Calculations on Ca5B3N6 (space group Im-3m) with r²SCAN yield an absorption cross section per particle volume (C_abs/V) for a small sphere immersed in water, 400 to 700 nm of 3.2 μm²/μm³ and an absorption cross section per particle volume (C_abs/V) for a small sphere immersed in water, 700 to 1350 nm of 17 μm²/μm³.